* Ag1 Pt1 Zr4 (space group P4/mmm), neutral Zr-on-Ag antisite (Zr_Ag), 24-atom supercell, referenced to the pure elements: MACE-MPA-0 (machine-learned potential) E_form 0.69 eV
* Al1 Cr1 (space group Pnma), neutral Cr vacancy (V_Cr) (next to 10 Al and 4 Cr), 32-atom simulation cell, Al-rich chemical potentials: DFT (r2SCAN) (remark: doubtful: it includes the strain energy of another functional's geometry) E_form -2.23 eV
* S6 Se4 Sn5 (space group P3m1), neutral S vacancy (V_S) (site 5 of 6), 45-atom supercell, referenced to the pure elements: HSE06+D3(BJ) (remark: doubtful: it includes the strain energy of another functional's geometry) E_form 1.87 eV
* Hf2 La1 Zn9 (space group R-3m), neutral Zn vacancy (V_Zn) (site 2 of 3), 36-atom supercell, referenced to the pure elements: DFT (r2SCAN) E_form 0.75 eV
* Ba2Au3Cu (space group Fmmm), neutral Cu vacancy, 36-atom cell, from the pure elements: hybrid DFT (HSE06) (remark: doubtful: it includes the strain energy of another functional's geometry) E_form 0.10 eV
* Ga2 N7 Sc5 (space group C2/m), neutral N vacancy (V_N) (site 4 of 4), 42-atom supercell, referenced to the pure elements: DFT (r2SCAN) E_form 3.20 eV
* Al3 Cu1 Ni1 Pd1 Y3 (space group P3), neutral Ni-on-Al antisite (Ni_Al), 27-atom supercell, referenced to the pure elements: vdW-DF-C09 (remark: doubtful: it includes the strain energy of another functional's geometry) E_form 1.02 eV
* Ge1 Sb4 Sn1 Te8 (space group Pm), neutral Te vacancy (V_Te) (site 2 of 8), 28-atom supercell, referenced to the pure elements: r2SCAN+D3(BJ) E_form 1.59 eV
* Cr1 Cu1 Ge1 S4 (space group C2/m), neutral Ge vacancy (V_Ge), 28-atom supercell, referenced to the pure elements: DFT (LDA) (remark: doubtful: it includes the strain energy of another functional's geometry) E_form 3.18 eV
* Ge2 Si1 Sn1 (space group P-4m2), neutral Sn-on-Si antisite (Sn_Si), 32-atom supercell, referenced to the pure elements: DFT (PBEsol) E_form -0.02 eV
* FeAlF6 (space group P-31c), neutral Al interstitial, 48-atom cell, from the pure elements: hybrid DFT (HSE06) (remark: doubtful: it includes the strain energy of another functional's geometry) E_form -3.63 eV
* HfAuAl (space group P-6m2), neutral Al vacancy, 36-atom cell, from the pure elements: DFT (r2SCAN) E_form 2.55 eV
* Ba5 Bi2 P1 (space group P-1), neutral Bi vacancy (V_Bi), 32-atom supercell, referenced to the pure elements: DFT (r2SCAN) E_form 3.47 eV
* Ga3 Pd1 Pt4 Sr2 (space group P-4m2), neutral Pt vacancy (V_Pt) (site 3 of 3), 30-atom supercell, referenced to the pure elements: DFT (r2SCAN) E_form 0.88 eV
* InAl5N3P3 (space group P3m1), neutral N interstitial, 48-atom cell, from the pure elements: PBEsol+D3(BJ) (remark: doubtful: it includes the strain energy of another functional's geometry) E_form -1.94 eV
* Cu1 Mg7 O8 (space group P4/mmm), neutral Mg vacancy (V_Mg) (site 1 of 4), 32-atom supercell, referenced to the pure elements: PET-OMat-S (machine-learned potential) E_form 5.22 eV
* BaCu2Al3 (space group P6/mmm), neutral Cu vacancy, 36-atom cell, from the pure elements: r2SCAN+rVV10 E_form 0.84 eV
* Pt1 Se8 Sn2 Ti1 (space group P2/m), neutral Se-on-Sn antisite (Se_Sn) (site 2 of 2), 24-atom supercell, referenced to the pure elements: hybrid DFT (HSE06) (remark: doubtful: it includes the strain energy of another functional's geometry) E_form 1.70 eV
* C4 Nb3 Zr1 (space group R-3m), neutral Zr-on-Nb antisite (Zr_Nb) (site 1 of 2), 32-atom supercell, referenced to the pure elements: AM05 (remark: doubtful: it includes the strain energy of another functional's geometry) E_form -0.68 eV
* Al2 Cu2 Pt1 (space group P3m1), neutral Al vacancy (V_Al) (8-fold site), 30-atom supercell, referenced to the pure elements: DFT (LDA) (remark: doubtful: it includes the strain energy of another functional's geometry) E_form 2.38 eV
* Pd3 Ti5 (space group P4/mmm), neutral Pd vacancy (V_Pd) (site 2 of 2), 32-atom simulation cell, Ti-rich chemical potentials: DFT (PBEsol) E_form 1.34 eV
* In2 Ir5 Sn5 (space group I4mm), neutral Sn vacancy (V_Sn) (site 1 of 2), 36-atom supercell, referenced to the pure elements: PET-OMat-S (machine-learned potential) E_form 2.92 eV
* C6 Ta5 W1 (space group C2/m), neutral C vacancy (V_C) (next to 6 Ta), 36-atom supercell, referenced to the pure elements: DFT (PBEsol) (remark: doubtful) E_form 0.47 eV
* Ge1 Si14 Sn1 (space group R3m), neutral Si vacancy (V_Si) (site 9 of 14), 48-atom supercell, referenced to the pure elements: DFT (PBEsol) (remark: doubtful: it relaxed to a cell whose proportions differ from the given one's by over 8%) E_form 3.22 eV